Simulation summary

| formula | symmetry | case | theory | result |
|---|---|---|---|---|
| Sn2Ge3Se2Te3 | R3m | - | GGA-PBEsol | volume 26.2 Å³ per atom |
| NiAs-type aluminium arsenide | - | manganese substituting for aluminum (Mn_Al), 1 of 18 replaced | HSE | spin polarisation near the Fermi level 21.40 %; net spin moment of the cell 3.613 μB; largest spin moment on one atom 4.121 μB |
| Au2Nb3 | I4/mmm | cobalt substituting for gold (Co_Au), x_Co = 25% | LDA | density of states within about 0.4 eV of the Fermi level 0.898 states/eV per atom |
| AgNi15B8 | Imm2 | - | GGA-PBEsol | density of states within about 0.4 eV of the Fermi level 0.613 states/eV per atom |
| TaNb2W3 | P4/mmm | (101) surface, 12.2 Å film | HSE03 | work function 3.75 eV |
| TiNbNi2 | Imma | - | r²SCAN | formation energy -0.25 eV per atom |
| Cd3S2Te(10-10) surface | P63mc | film 7.4 angstroms in thickness | HSE | theoretical band gap 1.71 eV |
| Co3IrZr2 | R-3m | - | vdW-DF-cx | density of states within about 0.4 eV of the Fermi level 1.210 states/eV per atom |
| TaYN2(010) surface | Pnma | film 4.8 angstroms in thickness | r²SCAN | density of states within about 0.2 eV of the Fermi level 0.516 states/eV per atom |
| MnCrNb2(110) surface | Fm-3m | film 6.5 angstroms in thickness | GGA-PBEsol | work function 4.62 eV |
| HfSc4N4 | R-3m | neutral hafnium vacancy (V_Hf), 36-atom simulation cell, with respect to the elemental phases | PET-OMAD-S (machine-learned potential) | formation energy 5.03 eV |
| YMnSiN | P4/nmm | (100) surface, 3.6 Å film | r²SCAN | density of states within about 0.2 eV of the Fermi level 0.680 states/eV per atom; spin polarisation near the Fermi level -33.79 %; largest spin moment on one atom 2.153 μB |